{"formula": "LiPSe4Zn", "sg": "I-4", "xc": "r2SCAN+rVV10", "nearest neighbours (P–Se) [Å]": 2.22, "nearest neighbours (Zn–Se) [Å]": 2.44, "nearest neighbours (Li–Se) [Å]": 2.53}
{"formula": "MgHfIn2", "sg": "P4/mmm", "xc": "r²SCAN", "nearest neighbours (Hf–In) [Å]": 3.09, "nearest neighbours (Mg–In) [Å]": 3.09}
{"formula": "In2Pt9W", "sg": "P4/mmm", "xc": "r²SCAN", "nearest neighbours (Pt–Pt) [Å]": 2.73, "nearest neighbours (W–Pt) [Å]": 2.73, "nearest neighbours (Pt–In) [Å]": 2.81}
{"formula": "CaGa2Rh", "sg": "Pnma", "xc": "r²SCAN", "nearest neighbours (Rh–Ga) [Å]": 2.53, "nearest neighbours (Ca–Rh) [Å]": 2.88}
{"formula": "ordered Sc3.5In1.5N", "sg": "Cmmm", "xc": "r²SCAN", "nearest neighbours (Sc–N) [Å]": 2.20, "nearest neighbours (Sc–In) [Å]": 3.06}
{"formula": "CNTa6", "sg": "P-31c", "xc": "r²SCAN", "nearest neighbours (Ta–C) [Å]": 2.15, "nearest neighbours (Ta–N) [Å]": 2.15}
{"formula": "NiSbSe", "sg": "Pmn21", "xc": "r²SCAN", "nearest neighbours (Ni–Se) [Å]": 2.44, "nearest neighbours (Ni–Sb) [Å]": 2.54}
{"formula": "Ge3NiY", "sg": "Cmmm", "xc": "r²SCAN", "nearest neighbours (Ni–Ge) [Å]": 2.28, "nearest neighbours (Y–Ge) [Å]": 3.06}
{"formula": "MgPd12Ga3", "sg": "P4/mmm", "xc": "r²SCAN", "nearest neighbours (Pd–Ga) [Å]": 2.73, "nearest neighbours (Pd–Pd) [Å]": 2.73, "nearest neighbours (Mg–Pd) [Å]": 2.76}
{"formula": "Ga2PdSr2Zn", "sg": "Ibam", "xc": "r²SCAN", "nearest neighbours (Pd–Ga) [Å]": 2.59, "nearest neighbours (Zn–Ga) [Å]": 2.62, "nearest neighbours (Sr–Zn) [Å]": 3.23}
{"formula": "Hf2MoRu", "sg": "P4/mmm", "xc": "r²SCAN", "nearest neighbours (Hf–Mo) [Å]": 2.83, "nearest neighbours (Hf–Ru) [Å]": 2.83}
{"formula": "CaMoO3", "sg": "C2/c", "xc": "r2SCAN+U", "nearest neighbours (Mo–O) [Å]": 1.91, "nearest neighbours (Ca–O) [Å]": 2.29}
{"formula": "TbScO3", "sg": "Pnma", "xc": "r²SCAN", "nearest neighbours (Sc–O) [Å]": 2.08, "nearest neighbours (Tb–O) [Å]": 2.24}
{"formula": "NiRh3Se8", "sg": "C2/m", "xc": "r2SCAN+rVV10", "nearest neighbours (Ni–Se) [Å]": 2.39, "nearest neighbours (Rh–Se) [Å]": 2.47}
{"formula": "GaMoTi2", "sg": "P4/mmm", "xc": "r²SCAN", "nearest neighbours (Ti–Mo) [Å]": 2.71, "nearest neighbours (Ti–Ga) [Å]": 2.77}
{"formula": "Nb2Rh3Ta", "sg": "P4/mmm", "xc": "r²SCAN", "nearest neighbours (Ta–Rh) [Å]": 2.76, "nearest neighbours (Nb–Rh) [Å]": 2.78}